| Crystal | System | Theory | Remark | Result |
|---|---|---|---|---|
| exit-channel complex of the gas-phase Ta(CH₃O)₅ + SiH₄ → Ta(CH₃O)₄(SiH₃) + CH₃OH silylation | singlet state | r2SCAN-D4//ωB97X-D3(BJ) | not checked against measurements | enthalpy relative to the separated reactants at 298 K 79.4 kJ/mol |
| reaction SiH3CH3* → CH3* + SiH3* on Ni-terminated δ-Ni2Si(100) (axes b < a < c) precovered with 2.9 CH2CHCH2 per nm² | 1.05 nm² surface supercell | harmonic transition-state theory on RPBE//rev-vdW-DF2 | the layer rearranges into a higher form than its reference, and a lower one may exist; the barrier may be too high, as the path starts above the reactants' lowest state; an earlier saddle may be higher | log₁₀ of the forward rate constant kf (s⁻¹) at 200 °C -4.4; log₁₀ of the forward rate constant kf (s⁻¹) at 300 °C -1.5; log₁₀ of the forward rate constant kf (s⁻¹) at 400 °C 0.6; common logarithm of the rate constant of the back reaction in s⁻¹ per site, at 300 °C and unit coverages 4.4 |
| bare Ir(111) | Cl atom (in Cl3Ti; bonded to Ti, and to Ir of the surface; one of 2 alike) of the adsorbed product of the step TiCl4 → TiCl3* + Cl*, coverage 0.98 per nm² | r2SCAN on r2SCAN+rVV10 geometries | the product may have lower forms | ground-state q_Bader(Cl) -0.49 e; Q_Bader of Cl (final state, incl. core-hole charge) -0.01 e; number of electrons gained by the adsorbate on core-hole formation from Bader analysis, which overestimates the charge transfer 0.66 |
| amorphous indium gallium oxide with an atomic In:Ga ratio of 1:1 | O atom (bonded to 1 In and 2 Ga at 1.84 to 2.19 Å), defect-free, melt-quenched sample 8 | LAK on r2SCAN geometries | such values missed their lab check; a learned potential made the glass | ¹⁷O C_Q 3.22 MHz |
| zinc blende gallium(III) arsenide | Cu at the Ga position, spin magnetic moments of 2 and 1 μB in charge states 0 and -1, respectively | DD-r2SCAN | from an extrapolated curve; such barriers missed their lab check, and real ones can be far lower | classical barrier for hole capture at charge state -1 (configuration-coordinate diagram) 0.21 eV |
| first transition state in the aqueous cleavage of the Ge-O bond of Ge(GeH3)(OH)2-OGeH3 (a cluster model of germanium's native oxide) by HF | 3 further explicit waters, etchant at 1 mol/L, associative path; at this point: Ge-F forms | B3LYP-D4/C-PCM | - | Ge–O(leaving group) distance 1.795 Å; imaginary-mode frequency νi (magnitude) 63 1/cm; Ge-F distance (forming bond) 2.417 Å; attack angle relative to the bond to the leaving group 173 degrees |
| reaction Sc(CH3NCH2)(N(CH3)2)* → Sc(N(CH3)2)* + CH3NCH2* on Sc/Si-terminated ScSi(010) (axes c < a < b) | - | RPBE//rev-vdW-DF2 | this method puts whole depositions too far uphill | reaction energy E_rxn, non-interacting separate adsorbates 1.43 eV |
| am-SiO₂ with a surface F concentration of 4.1 at./nm² | C atom (bonded to 3 C and Hf; one of 2 alike) of intact adsorbed Hf(MeCp)2Me(OMe), θ = 0.69 nm⁻² | r2SCAN ΔSCF on r2SCAN+rVV10 geometries | not checked against measurements; one small patch, and a learned potential made the glass; the surface is metastable, as it has a lower form; partly dissociated, with a bond stretched by over 18% | core-level C 1s binding-energy shift (relative to C bonded to 3 C and Hf in gaseous Hf(MeCp)2Me(OMe)) 0.55 eV; initial-state part of the C 1s shift (relative to C bonded to 3 C and Hf in gaseous Hf(MeCp)2Me(OMe)) 1.09 eV; final-state (screening) part of the C 1s shift (relative to C bonded to 3 C and Hf in gaseous Hf(MeCp)2Me(OMe)) -0.54 eV |
| amorphous 2:3:1 indium-gallium-zinc oxide | O atom (bonded to 2 In, 1 Ga and 1 Zn; 3.05 Å from the defect) at interstitial H (charge -1; as H on metal; nearest metals In at 1.8 Å, Ga at 1.9 Å, In at 2.5 Å, Zn at 2.6 Å and In at 3.2 Å) | LAK on r2SCAN geometries | such values missed their lab check; a learned potential made the glass; usually not the lowest form at this charge | ¹⁷O C_Q 5.35 MHz |
| amorphous gallium zinc oxide with an atomic Ga:Zn ratio of 1:5 | Zn atom (bonded to 4 O; 3.91 Å from the defect) at an O vacancy holding one H (charge +1; as H on metal; the missing O was bonded to 4 Zn; nearest metals Zn at 1.6 Å, Zn at 2.0 Å, Zn at 2.1 Å, Zn at 2.9 Å and Zn at 3.5 Å) | HSE06 on r2SCAN geometries | such values missed their lab check; a learned potential made the glass; the sign means little, as η is near 1 | electric quadrupole interaction constant C_Q(⁶⁷Zn) -21.1 MHz |
| GaN (P63mc) with Hf on 6.25% of the Ga sites (2.7×10²¹ cm⁻³) | periodic array of neutral dopants, at the undoped r2SCAN lattice, no spin-orbit coupling | HSE06 on r2SCAN geometries | not checked against measurements | impurity scattering potential for electrons (rms matrix element times cell volume) at q = 0.61 Å⁻¹ and 1.21 eV from the conduction band edge 42 eV Å³ |
| zinc adatom on aluminum (100) | - | r2SCAN+rVV10 | this method missed its lab check on metal adatoms | adatom adsorption energy E_ads (gas-phase atom as zero, negative if bound) -1.445 eV |